Calculated properties

orthorhombic Sn3S2Se (space group Immm, #71) was studied in PBEsol, where its lowest optical phonon frequency at Γ (imaginary shown as negative) equals -32.72 1/cm.
K2SeBr6 (space group Fm-3m) (-0.5% biaxial strain in the (001) plane) was studied in PBEsol, where its elastic strain energy equals 0.137 meV per atom and its half-trace of the in-plane stress tensor (compression negative) equals -0.112 GPa.